{"formula": "EuYAl4", "sg": "No. 216", "case": "interstitial hydrogen (H_i)", "xc": "r²SCAN", "Eb of one added H atom [eV]": -0.15, "relaxation volume of one H interstitial [Å^3]": 2.9, "change in total cell magnetisation on addition of one hydrogen atom [μ_B]": 0.34}